MnNi6In in P4/mmm, no. 123 / SevenNet-l3i5 (machine-learned potential) (remark: without LO-TO splitting) / highest-frequency Γ mode without LO–TO splitting: 267 cm⁻¹
Au2AsSe in R-3m / HSE12s / calculated energy gap: 0.0 eV